Computed values

RPBE gives Al at the Σ9 (114)[1-10] symmetric tilt grain boundary in fcc Rh (segregant areal density 0.82 nm^-2) (remark: the same calculation in r2SCAN missed its lab check) a lowest segregation energy E_seg,min with respect to the most stable solute site in bulk Rh (negative if bound) of -0.16 eV.

DFT-r2SCAN predicts that substitutional Sn on the Zn site in zincblende zinc selenide (space group #216) (charge +2, atom: Zn with 4 Se at 2.42 to 2.55 Å, 4.1 Å from the defect) has a ground-state q_Bader(Zn) of 0.80 e and a Δq_Bader(Zn) relative to the pristine bulk of 0.00 e.

DFT-HSE06 predicts that Hf on Si's site next to Hf on Si's site in beta-Si3N4 (space group P63/m) (charge -1, spin 1/2, about C1 symmetry, nucleus: Si with 4 N at 1.64 to 1.74 Å, 3.1 Å from the atom with the most spin) (remark: the isotropic part lacks core polarization) has a ²⁹Si isotropic hyperfine coupling constant of -62.3 MHz and a ²⁹Si dipolar hyperfine coupling T (A∥ = a_iso + 2T) of -3.19 MHz.

DFT-r2SCAN gives La on Hf's site next to interstitial H in HfO2 (space group Pca21) (charge -2, C1 symmetry, local vibrational mode: the 3rd highest of 3) a proportion of the vibrational mode's kinetic energy localised on the hydrogen of the defect of 0.93 and a fraction of the mode's kinetic energy on one O atom 2.21 Å from the defect H atom of 0.03.

r2SCAN+rVV10 gives a RuO2(101)/PbZr0.5Ti0.5O3(001)/RuO2(101) capacitor (P4mm film, O-terminated electrodes) under short-circuit conditions (11 cation planes thick, ending in (Zr,Ti)O2, ordered alloy, rutile RuO2 strained to fit the film, abrupt single-domain model, planes counted from the interface that the polarization points away from) (remark: not checked against measurements; the electrode is strained by up to 5.5%; an electrode reconstructed) a layer-resolved out-of-plane cation–anion polar shift (cation layer 1) of 0.35 angstrom, a layer-resolved out-of-plane cation–anion polar shift (cation layer 2) of 0.43 angstrom, a layer-resolved out-of-plane cation–anion polar shift (cation layer 3) of 0.27 angstrom, a layer-resolved out-of-plane cation–anion polar shift (cation layer 4) of 0.36 angstrom, a layer-resolved out-of-plane cation–anion polar shift (cation layer 5) of 0.27 angstrom and a layer-resolved out-of-plane cation–anion polar shift (cation layer 6) of 0.36 angstrom.

rev-vdW-DF2 gives OH adsorbed on O-precovered (17.7 nm⁻²) Si-terminated Mo3Si(110) (1.35 nm² of surface per periodic cell) (remark: this method missed its lab check on clean surfaces; the surface itself rearranges; the layer rearranges into a lower form than its reference; the layer has a lower arrangement that the search missed; may include a further rebuilding of the surface) an E_form using H2O gas and H2 gas as references of -2.57 eV and a ΔΔE_ads vs. clean surface (positive = weaker binding) of -1.78 eV.

r2SCAN+rVV10 gives h-BN-like bulk Al0.75Sc0.25N (layers kept flat) with 8.33% cation-site Ti and 8.33% anion-site C substitution (no applied stress, one SQS realization with cell contents Al32Sc12Ti4C4N44) (remark: not checked against measurements) a unit-cell parameter a of 3.417 angstrom and a c of 4.287 angstrom.

HSE06 on r2SCAN geometries gives a Zn atom (bonded to 4 O; 3.49 Å from the defect) at interstitial H (charge -1; as a hydroxyl; nearest metals Zn at 2.4 Å, Zn at 2.6 Å, Zn at 2.7 Å, Zn at 2.7 Å and Zn at 2.7 Å) in amorphous Ga-Zn oxide (Ga:Zn = 1:5) (remark: such values missed their lab check; a learned potential made the glass; metals trap two of the electrons, and in HSE06 such forms are almost never as stable as charge +1; includes a lasting rearrangement of the glass) a C_Q(⁶⁷Zn) of 38.0 MHz.

r2SCAN+rVV10 predicts that the etch step CHF3(g) → CHF2 (on 1 As) + F (on 1 Ga) (CHF3 breaking its C-F bond) on GaAs(110) (clean surface) (computational cell spanning 1.35 nm² in the surface plane) (remark: charges from the smooth valence density) has a Bader effective charge of the reacting C atom at the reaction's saddle point of 1.52 e and a Bader effective charge of the reacting F atom at the reaction's saddle point of -0.69 e.

DFT-r2SCAN gives substitutional Li on the Zn site complexed with a Li interstitial in wurtzite zinc oxide (space group #186) (charge 0, Cs symmetry, atom: the defect's Li with the longer distance to its nearest O, with 4 O, 1 Li and 3 Zn as neighbours) (remark: the structure may be metastable in r2SCAN) an ωE (stiffest axis, all other atoms clamped) of 618 1/cm, an Einstein wavenumber along the intermediate principal axis (all other atoms fixed) of 416 1/cm and an Einstein-oscillator wavenumber ν̃_E for one atom vibrating along its axis of smallest force constant in an otherwise rigid lattice of 412 1/cm.

ωB97X-D3(BJ) gives gas-phase ligand exchange between SiH2I2 and BCl3 to form SiHClI2 and BHCl2 a ΔrS(298 K, 1 bar) of 14.7 J/(mol K) and a zero-point vibrational energy contribution to the heat of reaction of 2.2 kJ mol⁻¹.

HSE06-D3//r2SCAN+rVV10 predicts that atomic N adsorbed on the clean GaSb(110) surface (0.63/nm² coverage) (remark: the same calculation in r2SCAN+rVV10 missed its lab check; a bond of the surface opens) has a ΔE_ads (negative means binding) of -3.25 eV and an adsorption energy per half N2 molecule consumed, free N2 as reference of 1.66 eV.

DFT-HSE06 gives interstitial oxygen in amorphous indium gallium zinc oxide (In:Ga:Zn = 2:1:2) (site hosting a peroxide anion at net defect charge 0, cation–O distances 1.95 Å (Zn) and 2.14 Å (In) for one atom, 2.17 and 2.34 Å (both In) for the other) (remark: a learned potential made the glass; not checked against measurements, and a related check on crystals missed; a single hole may be bound too weakly; one site in one model) an effective electron–electron correlation energy U of -0.78 eV.

DD-RSH-CAM gives substitutional vanadium on the Si site in orthorhombic silicon carbodiimide nitride (Si2CN4) (space group #41) a dNN(V–N) at q = -2 of 2.05 angstrom and a displacement of V from the lattice site in charge state -2 of 0.40 angstrom.

PBEsol on HSE06 geometries predicts that substitutional La on the Zr site complexed with substitutional N on the O site in zircon-type ZrSiO4 (charge 0, spin 1, about Cs symmetry, nucleus: O with 1 Si at 1.58 Å, 1 Zr at 2.15 Å and 1 La at 2.47 Å, 2.67 Å from the atom with the most spin) (remark: the ground state is unsure) has an a_iso(¹⁷O) of 0.11 MHz, an anisotropic ¹⁷O hyperfine coupling constant b (A∥ = a + 2b) of -2.15 MHz, a nuclear quadrupole coupling constant of ¹⁷O of -2.95 MHz and a Voronoi spin population of the atom of 0.045 electrons.

RPBE//rev-vdW-DF2 predicts that Al(CH3)I2 adsorbed on Al/Cu-terminated θ-CuAl2 (101) slab (remark: the same calculation in rev-vdW-DF2 missed its lab check; some starts fell apart, so it may be short-lived) has a binding energy to the surface (negative if bound) of -0.73 eV and a formation energy ΔEf with respect to solid aluminum and gaseous CH4, HI and H2 of -1.96 eV.

LC-ωPBE-D3(BJ)/SMD//B3LYP-D4 predicts that the reaction of the SiO2 model cluster Si(OSiH3)(OH)2-OH with HF2⁻ and NH4⁺ in water that breaks the Si–O bond (3 additional explicit water molecules, 1 M preassociated etchant, associative pathway) (remark: this method missed its lab check) has a Gibbs free energy of the reactant complex relative to the separated reactants at 25 °C of 17.4 kJ mol⁻¹, a Gibbs free energy difference ΔG at 25 °C of transition state 1 (Si-F formation accompanied by H transfer) with respect to the sum of the isolated reactants of 47.7 kJ mol⁻¹, a free energy of intermediate 1 (adduct) at 25 °C with respect to the separated reactants of 33.9 kJ mol⁻¹, a second-intermediate free energy referenced to the free reactants (adduct, 25 °C) of 24.2 kJ mol⁻¹, a Gibbs free energy change for forming the third intermediate (adduct) from the isolated reactants at 25 °C of 32.0 kJ mol⁻¹ and a ΔG(TS3, Si–O cleavage) vs. separated reactants at 25 °C of 38.1 kJ mol⁻¹.

ωB97M-V/SMD//B3LYP-D4 gives the first transition state in the aqueous cleavage of the Si-O bond of Si(OH)3-OGe(OH)3 (a cluster model of SiGe's oxide) by two HF (3 further explicit waters, etchant at 1 mol/L, its parts already together, associative path; at this point: Si-F forms) a Wiberg bond order (WBO) of the silicon–oxygen bond to the leaving group of 0.71, a partial charge on the central Si from IAO population analysis of 1.91 e, an IAO charge q(O) of the leaving atom of -0.97 e and a Wiberg bond index of the forming Si–F bond of 0.23.

HSE06//r2SCAN+rVV10 predicts that Ge(110), H-capped at every top Ge atom, with Br in place of 4.4 H per nm² (simulation cell with a 1.36 nm² cross-section parallel to the surface) (remark: r2SCAN+rVV10 missed its lab check on level shifts) has a highest occupied energy level in the top half of the slab with respect to vacuum of -5.66 eV and a conduction band edge of the slab's upper half on the absolute (vacuum) scale of -4.23 eV.

r2SCAN with HSE06 band edges predicts that substitutional N on the O site in bixbyite indium oxide (dopant-favourable growth limit, (Δμ_N, Δμ_O) = (-1.03, -3.07) eV with respect to the elements) (remark: an unsure finite-size correction; not checked against measurements) has a formation energy at the VBM for charge state +5 of -2.19 eV and a formation energy at the VBM for charge state +4 of -1.41 eV.

DFT-PBEsol gives an anatase cell of 16 TiO2 units with Zn occupying 1 of the Ti sites and 1 of the interstitial sites (minimum-energy configuration among those sampled, fully optimized, Pm symmetry, axes as in undistorted anatase, ordered a ≤ b) (remark: not checked against measurements; functionals give different space groups; the cell is polar, so this may be a frozen ferroelectric's response; includes local shifts around the defects) a polarization P from ionic displacements and formal charges of 3.6 μC/cm².

PBE0-D3(BJ)//ωB97X-D3(BJ) gives the MoCl4···Cl2 precursor complex on the gas-phase oxidative-addition pathway to MoCl6 (in the S = 1 spin state) (remark: not checked against measurements) a H − H(separated reactants) at 298 K of -14.0 kJ mol⁻¹.

DFT-PBEsol gives Ru substituting for Ti at the coincidence interface of C54 TiSi2(001) with Ru(0001) (one solute atom every 0.79 nm², ruthenium strained 2% and 1.4% to fit a 1:3 ratio of surface cells at 29.9° rotation, in the setting with a shortest and c longest) (remark: the same calculation in r2SCAN missed its lab check; an idealized interface, with no sites tried inside the Ru; the conductor would break within itself first) a free-surface minus interface segregation energy per solute atom (Rice-Wang, negative = embrittling), with the solute on the TiSi2 fracture surface of -0.27 eV.

LAK on r2SCAN geometries predicts that an O atom (bonded to 1 In and 3 Zn; 3.87 Å from the defect) at interstitial H (charge +1; as a hydroxyl; nearest metals Zn at 2.4 Å, Zn at 2.5 Å, Zn at 2.7 Å, In at 2.8 Å and Zn at 3.0 Å) in amorphous In-Zn oxide (In:Zn = 1:3) (remark: such values missed their lab check; a learned potential made the glass) has a NQCC C_Q for ¹⁷O of 0.69 MHz.

r2SCAN+rVV10 predicts that an F atom (bonded to W; one of 5 alike) of intact adsorbed WF6 on AlN(10-10) with coadsorbed OH and H, one on each first-layer Al and N atom, respectively (adsorption density 1.08 nm⁻²) (remark: the surface is metastable, as it has a lower form; partly dissociated, with a bond stretched by over 18%; at best metastable, as a reacted form is lower; a bond of the surface opens) has a fluorine–tungsten bond length of 1.89 angstrom and a z coordinate relative to the highest non-hydrogen atom of the slab without adsorbate of 1.3 angstrom.

RPBE predicts that L12 Al3Sc Σ5 (310)[001] STGB containing Zn substituted for Sc (segregant areal density 0.95 nm^-2) (remark: not checked against measurements) has a lowest segregation energy relative to the same kind of site in bulk Al3Sc (negative if bound) of -0.87 eV.

ωB97X-D3(BJ) gives the Al(OH)Cl2···H2O precursor complex on the gas-phase protolysis pathway to Al(OH)2Cl + HCl (2S+1 = 1) a H-Cl bond distance (bond that forms during the reaction) of 2.86 angstrom and a Mayer bond order of the H–Cl bond formed in the reaction of 0.00.

harmonic transition-state theory on rev-vdW-DF2 predicts that SiHCl3* → SiCl3* + H* on Cl-precovered, Si-terminated TaSi2(10-12) (7.9 Cl/nm²) (1.53 nm² of surface per periodic cell) (remark: this method missed its lab check on clean surfaces' barriers; the surface itself rearranges; counts from the reactant's rearranged layer; the top may be too high, as its layer is in a higher form than the reactant's; may include a further rebuilding of the surface; may be too fast, as any rise to the separated fragments isn't counted) has a log10 of the probability of reaction per impinging gas molecule at 300 °C, provided the layer does not block it of -14.2.

HSE06 ΔSCF on r2SCAN+rVV10 geometries gives a C atom (in C7H6O; bonded to H and 2 C; one of 5 alike) of reacted benzaldehyde (turned into C8H9O (with CH3 from the slab, on Si)) on a-SiO2 capped with 2.1 trimethylsiloxy and 2.1 OH groups per nm² (adsorption density 0.69 nm⁻²) (remark: its lab check passed, but had no case like this; one small patch, and a learned potential made the glass; the surface is metastable, as it has a lower form; other products may be lower) a C 1s binding energy (referenced to the vacuum level of the adsorbate-free surface, calibrated to one measured line) of 289.30 eV.

HISS gives H_i in a-In-Zn-O (In:Zn = 1:2) (independent structural model 7 with 156 atoms) (remark: a learned potential made the glass; the activation energy is too high, to judge by measurements; corrected for the glass's own relaxation) a long-range diffusion barrier relative to the most stable site, q = +1 of 1.00 eV.

DFT-HSE06 predicts that a C-on-Si antisite complexed with a native C interstitial in 4H-silicon carbide (space group #186) (most stable configuration of each charge state) (remark: not checked against measurements) has a change in charged-state formation energy at EF = VBM, q = +2, hydrostatic ΔV/V = -1.5% of 6 meV, a change in charged-state formation energy at EF = VBM, q = +2, hydrostatic ΔV/V = +1.5% of -6 meV, a change in defect formation energy at -2% biaxial strain in the (001) plane for charge state +2, with the Fermi level at the VBM of 147 meV, a change in defect formation energy at +2% biaxial strain in the (001) plane for charge state +2, with the Fermi level at the VBM of 135 meV, a change in defect formation energy at -1% strain under uniaxial stress along [100] for charge state +2, most favorable orientation, Fermi level at the VBM of -15 meV and a change in defect formation energy at +1% strain under uniaxial stress along [100] for charge state +2, most favorable orientation, Fermi level at the VBM of -12 meV.

DFT-PBEsol predicts that a 2-atom Mn cluster on TiN(111), with a full layer of O in the places of the next N (unreacted with the surface) (remark: the same calculation in r2SCAN+rVV10 missed its lab check; an idealized termination) has an E(heaped or upright) − E(flat-lying) of 1.08 eV.